formula	symmetry	system	method	remark	result	measured
IrNaCs2Cl6	Fm-3m, No. 225	under uniaxial strain of -0.8% in the [110] direction	PBEsol	-	calculated band gap 1.45 eV	-
Al3In2P5	I-4m2, No. 119	at a pressure of 1 GPa	HSE06	-	calculated band gap 2.03 eV	-
Cs3H2F	P-3m1, No. 164	-	PBEsol	-	energy of formation -1.03 eV/atom	-
Ruddlesden-Popper ZrBa2O4	I4/mmm, No. 139	at a pressure of 3 GPa	r2SCAN+D3(BJ)	-	lowest optical phonon at the zone centre (negative if imaginary) 91.54 cm⁻¹; mean electronic relative permittivity 4.186; long-wavelength refractive index (mean over directions) 2.046; birefringence (extraordinary less ordinary index) 0.038	-
TiPbS3	P4mm, No. 99	-	HSE06	-	calculated band gap 1.15 eV	-
PbSiO3	Pm-3m	-	LDA	without LO-TO splitting	top optical phonon 575 cm-1	-
β-Mo2HfO8	-	+2% (001) biaxial strain	HSE06	-	calculated smallest direct gap 4.521 eV; energy relative to the unstrained cell 5.788 meV/atom; mean in-plane stress, positive in tension 3.331 GPa	-
SbInF6	R-3, No. 148	-	G0W0+BSE	-	binding energy of the lowest direct exciton 1.060 eV; energy of the lowest bright exciton 4.888 eV; refractive index at 589 nm with excitons 1.708	-
Hf3TiRh4As4	P-43m	-	r2SCAN	-	hole mass (harmonic mean over directions) 0.326 m_e; highest zone-centre vibration of the computed cell 256.9 cm⁻¹; energy of mixing from TiRhAs and HfRhAs in the F-43m structure 5.749 meV/atom	-
ZnV3	Pm-3n, No. 223	at the lattice parameters of V3Au	AM05	-	net moment 0.34 μB/atom	-
AlB2-type Zn2Sc	-	-	PBEsol	-	energy of formation -0.38 eV/atom	-
Sr5Se4Te	Immm, No. 71	under uniaxial strain of +3.6% in the [001] direction, other dimensions fixed	r2SCAN	-	lowest optical phonon at the zone centre (negative if imaginary) 58.26 cm⁻¹; mean electronic relative permittivity 4.771; long-wavelength refractive index (mean over directions) 2.184	-
chalcopyrite MgSiP2	I-42d, No. 122	-	HSE06	-	calculated band gap 2.00 eV	band gap = 2.03 eV (chalcopyrite, 298 K, pseudodirect, E perpendicular to c, photoconductivity)
CuCo2Ti2	Immm, No. 71	-	r2SCAN	-	volume 13.1 Å³/atom	-
NaCl-type BaTe	-	-	HSE06	-	calculated band gap 2.35 eV	-
Zn3Al	R-3m, No. 166	-	HISS	-	density of states within about 0.2 eV of the Fermi level 0.233 states/eV per atom; mean Fermi velocity 15.93 10⁵ m/s	-